DFT results

GaCl₃ adsorbate on a clean NiAl(110) substrate, molecular adsorption, coverage 1.08 nm⁻²; rev-vdW-DF2 (remark: at best metastable, as a reacted form is lower in r2SCAN+rVV10); shortest Ga_ads–Ni_surf bond distance: 2.30 Å